## reaction 2 HfSi(s) + Si2H6(g) → 2 HfSi2(s) + 3 H2(g)
r2SCAN+rVV10//rev-vdW-DF2 results
remark: not checked against measurements
electronic energy of reaction: -0.49 eV
Gibbs free energy of reaction at 200 °C and 1 bar partial pressure of each gas: -1.50 eV
Gibbs free energy of reaction at 300 °C and 1 bar partial pressure of each gas: -1.69 eV
Gibbs free energy of reaction at 400 °C and 1 bar partial pressure of each gas: -1.88 eV

## the reaction Ti(N(CH3)2)4(g) + 6 SiH2I2(g) → TiSi2(s) + 4 SiHI3(g) + 4 CH3NCH2(g) + 6 H2(g)
RPBE//rev-vdW-DF2 results
remark: this method missed its lab check, putting depositions too far uphill
electronic energy of reaction: 4.11 eV
Gibbs free energy of reaction at 200 °C and 1 bar partial pressure of each gas: -0.74 eV
Gibbs free energy of reaction at 300 °C and 1 bar partial pressure of each gas: -1.59 eV
Gibbs free energy of reaction at 400 °C and 1 bar partial pressure of each gas: -2.45 eV

## amorphous InGaZnO4 generated with a cooling rate of 270 K/ps, O atom (bonded to 1 In, 1 Ga and 1 Zn; 2.03 Å from the defect) at interstitial H (charge +1; as a hydroxyl; nearest metals Zn at 2.3 Å, Zn at 2.6 Å, In at 2.7 Å, Ga at 2.7 Å and Zn at 2.7 Å)
r2SCAN meta-GGA results
remark: not checked against measurements; a learned potential made the glass; without the cell's charged background, about 0.2 eV higher per unit of positive charge; with the core hole its sign may differ
initial-state O 1s binding energy relative to the average for oxygen in the defect-free film: 0.14 eV
ΔE_B(O 1s, initial state) with respect to the same site in the defect-free cell: 0.51 eV

## carbon in Fd-3m, Pt_C, total spin moment of 3 μB in the -1 charge state and 2 μB in the -2 charge state
r2SCAN meta-GGA results
remark: one charge would lose its carrier to a band; the carrier changes its orbital on the way; such barriers missed their lab check, and real ones can be far lower
classical electron capture barrier at charge -1 from the configuration coordinate diagram: 0.39 eV
Marcus electron-capture barrier, q = -1: 0.41 eV

## metathesis reaction VOCl3 + SiH2Cl2 → VH(O)Cl2 + SiHCl3 in the gas phase
PBE0-D3(BJ)//ωB97X-D3(BJ) results
remark: not checked against measurements
H(products) − H(reactants) at 298 K: 41.3 kJ mol⁻¹

## h-boron nitride in P63/mmc, Be_B, at the measured lattice, charge 0, spin 1/2, about C2v symmetry, nucleus: N with 3 B at 1.44 to 1.47 Å, 4.45 Å from the atom with the most spin
DD-PBE0 on HSE06 geometries results
remark: the sign means little, as η is near 1
quadrupolar coupling constant C_Q for nitrogen-14: 0.27 MHz

## hydroxylated m-HfO2(-111) slab with 2.3 singly coordinated and 2.3 bridge-bonded OH groups per nm² of surface, N atom (in C6H17HfN3; bonded to 2 C and Hf, and to Hf of the surface; N-C 1.38 to 1.47 Å, N-Hf 2.25 Å, N-surface Hf 2.39 Å) of the adsorbed product of the step O-Hf(NMe2)3* + O → O-Hf(NMe2)2(NMeCH2)* + OH (earlier: Hf(NMe2)4 binds at O-H and loses NMe2 as HNMe2), areal coverage of 0.76 per square nanometer
r2SCAN ΔSCF on r2SCAN+rVV10 geometries results
remark: not checked against measurements; the product may have lower forms
N 1s ΔBE (ref.: N bound to 2 C and 1 Hf in gaseous Hf[N(CH3)2]4): 0.63 eV
initial-state N 1s binding energy shift (vs. N bound to 2 C and Hf in gaseous TDMAH): 1.81 eV
core-hole screening contribution to the N 1s core-level shift with respect to N bound to 2 C and Hf in gas-phase TDMAH: -1.18 eV

## oxidative attack of aqueous HO2⁻ on the Si–Ge bond of the Si(GeH3)(SiH3)(OH)–GeH3 cluster model of SiGe, multistep oxidation in 1 M etchant with 3 extra explicit solvent waters
ωB97M-V/C-PCM//B3LYP-D4 results
remark: this method missed its lab check
complexation free energy at 25 °C (reactant complex minus separated reactants): -20.1 kJ mol⁻¹
relative Gibbs energy of TS1 (Si-O formation, 25 °C, separated reactants taken as zero): 11.0 kJ mol⁻¹
free energy of the adduct intermediate relative to the isolated reactants at 25 °C: -14.7 kJ mol⁻¹
ΔG(isolated reactants → TS2) at 25 °C (Ge-O formation, Si-Ge and O-O cleavage and H transfer in TS2): 4.8 kJ mol⁻¹
ΔG of the product complex vs. separated reactants (25 °C): -451.5 kJ mol⁻¹

## intermediate local minimum on the potential energy surface of the gas-phase protolysis SiCl(CH3)3 + PH3 → CH3Si(CH3)2PH2 + HCl, singlet state, with the old H-P and the new Si-P as its only reacting bonds
ωB97X-D3(BJ) results
r(Si–Cl) of the scissile bond: 3.14 Å
Mayer bond index of the Si-Cl bond that the reaction cleaves: 0.11
r(H–P) of the scissile bond: 1.39 Å
Mayer bond index of the H-P bond that the reaction cleaves: 0.95
distance between the Si and P atoms that become bonded in the reaction: 2.28 Å
Si–P Mayer BO (bond made in the reaction): 0.81

## Si3Ge (P-4m2) with As on 1.04% of the Si sites (3.8×10²⁰ cm⁻³), ordered alloy, periodic array of neutral dopants, site beside 2 Si and 2 Ge, at the undoped r2SCAN lattice, site symmetry mm2, no spin-orbit coupling
TASK on r2SCAN geometries results
remark: the same calculation in HSE06 missed its lab check; another form is close in energy, and other methods may prefer it
calculated change in E_g with doping (host-like valence edge to host-like conduction edge): -0.016 eV

## clean Ir(111) single-crystal surface, ordered monolayer of the phosphonic acid C12H27O3P (R-PO(OH)2 → RPO3* + H2, R = dodecyl), 3.93 × 10¹⁴ molecules/cm², 1 per cell
rev-vdW-DF2 results
remark: this kind of calculation missed its lab check; such tilts were far too large
tail tilt angle θ from the surface normal: 47 deg

## 4H-silicon carbide, (V_C + Ga_Si) complex, 4H polytype, charge 0, spin 1/2, on the hexagonal site of Si and the quasi-cubic site of C, about Cs symmetry, nucleus: Si with 3 C at 1.87 to 1.91 Å, 3.19 Å from the atom with the most spin, mean of 2 alike
DD-PBE0 on HSE06 geometries results
spin density integrated over the atom's Voronoi cell: 0.103 electrons

## cubic yttrium oxide, (V_O + Al_Y) complex, charge +1, spin 1/2, on the Y site with 6 O at a mean 2.28 Å, about C1 symmetry, nucleus: Y with 5 O at 2.20 to 2.34 Å, 4.1 Å from the atom with the most spin
r2SCAN on HSE06 geometries results
remark: hardly checked against measurements for such a metal; the orbital term is left out, and may be large; the isotropic part lacks core polarization
isotropic HFCC of ⁸⁹Y: -76.1 MHz
anisotropic ⁸⁹Y hyperfine parameter b (A∥ = a + 2b): -5.63 MHz

## oxygen vacancy near the interface of silicon (001) with SiO2, layer: amorphous SiO2, distance from interface 2: 3.1 Å, bonded atoms: 2 Si
HSE06 hybrid DFT results
remark: one site in one model; the carrier is trapped on other atoms nearby; its rebonding leaves an atom further out short of a bond; the defect moves or rebonds away from this site
shortest Si–Si internuclear distance across the vacancy with defect charge q = +1: 3.39 Å
maximum Hirshfeld spin moment on a single atom (Si), charge state +1: 0.56 Bohr magnetons

## low-cristobalite SiO2(101) carrying 4.9 single silanol (≡Si–OH) sites per nm², etch step (*O)SiF3 + HCOOH(g) → *OH + SiF3(OCHO)(g) (HCOOH breaking the last Si-O back bond; once the site has reacted with 2 HF), computational cell spanning 1.63 nm² in the surface plane
r2SCAN+rVV10 results
remark: the saddle covers only a later part of the step; the saddle may be that of another motion
change in zero-point energy from the adsorbed reactant to the transition state: -0.02 eV
transition-state ZPVE relative to that of the separated reactants: 0.04 eV

## parallel-plate capacitor of wurtzite-type Al0.67Sc0.33N(0001) with both Mo(110) plates grounded, 8 cation planes thick, ordered alloy with zigzag chains of the rarer cation, bcc Mo strained to fit the film, abrupt single-domain model, with Sc in place of all the outermost cations at its top interface, polarized toward the top interface
TASK on r2SCAN+rVV10 geometries results
remark: not checked against measurements
Δ(E_CBM − E_F) at the top interface relative to the stoichiometric termination: 0.91 eV

## amorphous Ga-Zn oxide (Ga:Zn = 1:1), O atom (bonded to 2 Ga and 2 Zn; 3.68 Å from the defect) at interstitial H (charge -1; as a hydroxyl; nearest metals Ga at 2.4 Å, Zn at 2.5 Å, Zn at 2.5 Å, Ga at 2.8 Å and Ga at 3.0 Å)
r2SCAN meta-GGA results
remark: not checked against measurements; a learned potential made the glass; metals trap two of the electrons; without the cell's charged background, about 0.2 eV higher per unit of positive charge; with the core hole its sign may differ
initial-state O 1s binding energy relative to the average for oxygen in the defect-free film: 0.43 eV
ΔE_B(O 1s, initial state) with respect to the same site in the defect-free cell: 0.09 eV

## amorphous In-Ga oxide (In:Ga = 1:5), O atom (bonded to 1 In and 2 Ga; 3.37 Å from the defect) at interstitial H (charge +1; as a hydroxyl; nearest metals Ga at 2.4 Å, Ga at 2.5 Å, Ga at 2.6 Å, Ga at 3.0 Å and Ga at 3.4 Å)
HSE06 on r2SCAN geometries results
remark: such values missed their lab check; a learned potential made the glass
¹⁷O C_Q: 6.65 MHz

## amorphous In-Zn mixed oxide with a molar In-to-Zn ratio of 1:1, Zn atom (bonded to 5 O; to 4 O without the defect; 2.62 Å from the defect) at interstitial H (charge +1; as a hydroxyl; nearest metals Zn at 2.5 Å, Zn at 2.6 Å, Zn at 2.6 Å, In at 2.6 Å and In at 2.8 Å)
LAK on r2SCAN geometries results
remark: such values missed their lab check; a learned potential made the glass
C_Q (e²qQ/h) of ⁶⁷Zn: 13.4 MHz

## bare AlN(10-10), band of the C-H stretch of CH3 bonded to N (the highest in wavenumber of 6 such; one mode per cell) at the reacting site after the step Hf(NMe2)4 → Hf(NMe2)3* + NMe2*, cell covering 0.9 square nanometres
GGA-PBEsol results
remark: not checked against measurements; the product may have lower forms
I_IR per cell (E ⊥ surface): 0.5 km/mol

## β-phase Si3N4 (10-10) surface functionalized with NH2 at 4.5 groups/nm² and NH at 4.5 groups/nm², etch step (*N)2Si(OH)2 + H2O(g) + H2O(g) → (*N)Si(OH)3 + *NH + H2O(g) (H2O breaking the Si-N back bond, with a second H2O as the proton's relay; once the site has reacted with 1 H2O), computational cell spanning 1.32 nm² in the surface plane
r2SCAN+rVV10 results
Si-O distance at the transition state (a bond that the reaction forms): 1.95 Å
O-H distance at the transition state (a bond that the reaction forms): 1.41 Å
N-H distance at the transition state (a bond that the reaction forms): 1.20 Å
transition-state O-H bond length, shorter of the two bonds broken: 1.06 Å
O···H distance in the TS, longer of the two bonds that break: 1.42 Å
scissile Si–N bond length in the transition structure: 1.96 Å

## the reaction NH3* → NH2* + H* on Mo(321) precovered with 1.8 acac per nm², 1.67 nm² cell, acac: acetylacetonate
optB88-vdW//rev-vdW-DF2 results
remark: the same calculation in rev-vdW-DF2 missed its lab check on clean surfaces' barriers; the layer has a lower arrangement that the search missed
activation barrier relative to the adsorbed reactant: 0.71 eV
E_TS − E(separately adsorbed products): 1.96 eV

## reaction Al(CH3)* + H* → Al* + CH4* on Al/Cu-terminated θ-CuAl2(101)
rev-vdW-DF2 results
remark: this method puts whole depositions too far uphill
reaction energy for separately adsorbed reactants and products: -0.06 eV

## orthorhombic antimony selenide in Pnma, Cl_i
DD-RSH-CAM results
remark: a lower state may be missing; a further charge may be stable; this method missed its lab check
lowest thermodynamically stable charge state: -1 e